First-principles data

Task: estimate the DFT (PBE) result for R-niobium pentoxide (+2% uniaxial strain along [100], other dimensions held).
Answer: harmonic mean of the directional hole effective masses 1.985 m_e

Q: What does PBEsol+SOC give for Al1 In1 N3 Y1 (P3m1) (-3% biaxial strain in the (0001) plane) (remark: doubtful)?
A: The harmonic mean of the directional hole effective masses is 0.637 m_e.

Q: What does PBE+D3(BJ) give for Bi3 Sb1 Te6 (R3m) (-1% biaxial strain in the (001) plane) (remark: doubtful: the gap is so narrow that the bands may be inverted)?
A: The harmonic mean of the directional hole effective masses is 0.054 m_e.

Q: What does DFT (PBE) give for Ge1 O8 Zr3 (Pmmm) (+2% uniaxial strain along [010])?
A: The harmonic mean of the directional hole effective masses is 2.209 m_e, the strain energy Es is 4.502 meV per atom and the uniaxial stress σ (positive in tension) is 6.085 GPa.

Q: What does DFT (PBEsol) give for Al5 Bi1 Sb4 (I-4m2)?
A: The harmonic mean of the directional hole effective masses is 0.124 m_e.

Task: estimate the DFT (PBE) result for Ca2SnTeO6 (C2/m) (+0.5% biaxial strain in the (001) plane) (remark: doubtful).
Answer: harmonic mean of the directional hole effective masses 1.113 m_e

Q: What does DFT (PBEsol) give for ordered Zr0.5Ti0.5O2 (P2/c) (+2% biaxial strain in the (010) plane) (remark: doubtful)?
A: The harmonic mean of the directional hole effective masses is 1.775 m_e.

Task: estimate the DFT (PBE) result for GaNbO4 (gallium niobate) (Pmc2_1).
Answer: harmonic mean of the directional hole effective masses 3.753 m_e

Q: What does PBE+D4 give for ordered Mg0.6Zn0.4O (C2/m) (remark: doubtful)?
A: The harmonic mean of the directional hole effective masses is 0.978 m_e.

Task: estimate the PBE+D3(BJ) result for ordered WS1.25Se0.75 (Pm) (+2% biaxial strain in the (001) plane).
Answer: harmonic mean of the directional hole effective masses 0.641 m_e, strain energy Es 11.57 meV per atom and avg. in-plane stress (+ = tension) 5.065 GPa

Q: What does DFT (PBEsol) give for Na3SbS3 (sodium thioantimonite) (R3c)?
A: The harmonic mean of the directional hole effective masses is 1.189 m_e.

Task: estimate the DFT (PBEsol) result for Mg1 Se4 Sn1 Zn1 (Aem2).
Answer: harmonic mean of the directional hole effective masses 0.390 m_e and ΔE vs. I-4 order 0.160 meV per atom